Computed values

Formula, Symmetry, System, Theory, Remark, Result
WMo3S8, P-6m2, -, GFN1-xTB (tight binding), doubtful: it relaxed to a cell whose proportions differ from the given one's by over 8%, average volume per atom 17.6 Å3/atom
BaSrSb, Imm2, -, MACE-MPA-0 (machine-learned potential), -, G_H 15.58 GPa; E_Hill 39.05 GPa
TlGaTi2S6, No. 25, -0.8% (001) biaxial strain, DFT-PBEsol, doubtful, calculated E_g^dir 0.592 eV
MoRuSi, No. 216, -, MACE-MPA-0 (machine-learned potential), -, ΔE_f -0.20 eV per atom
Mg2PBr, No. 187, -, MACE-MPA-0+D3(BJ) (machine-learned potential), without LO-TO splitting, highest-frequency Γ mode without LO–TO splitting 301 cm⁻¹
Ga2AlNAs2, No. 156, "+1.5% biaxial strain in (0001), no Poisson relaxation", DFT-PBE, -, electronic DOS in a window of about ±0.2 eV centered on the Fermi energy 0.104 states/eV per atom; E_strained − E_unstrained 3.944 meV/atom; direction-averaged in-plane stress σ_ip (positive for tension) 2.394 GPa
InGaAs2, No. 156, -, DFT-PBEsol, -, average volume per atom 25.4 Å3/atom
tetragonal CsO2, I4/mmm, at 2 GPa, DFT-PBEsol, -, electronic DOS in a window of about ±0.2 eV centered on the Fermi energy 1.998 states/eV per atom; avg. Fermi velocity v_F 1.097 10⁵ m/s
TaNiGe2Si2, No. 5, P = 5 GPa, PET-OMat-S (machine-learned potential), -, average volume per atom 14.4 Å3/atom
Ca3Ni4Ga4, I-43m, -, DFT-PBE, -, a-axis length 7.392 Å
InAlO3, P63/mmc, at 4.5 GPa, GW (G0W0@PBEsol), -, calculated bandgap energy 4.31 eV
Zn2HfSnO6, No. 146, "+1.6% biaxial strain in (11-20), no Poisson relaxation", DFT-PBEsol, -, average nearest-neighbor distance ⟨d_NN⟩ 2.005 Å; shortest Zn–neighbor distance in the first coordination shell 1.973 Å; longest Zn bond length in the first coordination shell 2.016 Å